{"compound": "HfVO₄", "space_group": "Cmmm, no. 65", "system": "+3% (001) biaxial strain", "method": "AM05", "density of states within about 0.2 eV of the Fermi level [states/eV per atom]": 0.631, "spin polarisation near the Fermi level [%]": 100, "largest spin moment on one atom [μB]": 0.999}
{"compound": "K2NiF4-type Ba2RuO4", "space_group": "I4/mmm", "system": "+2% uniaxial strain along [100], other dimensions held", "method": "PBE", "density of states within about 0.2 eV of the Fermi level [states/eV per atom]": 0.602, "energy relative to the unstrained cell [meV/atom]": 3.201, "uniaxial stress, positive in tension [GPa]": 3.191}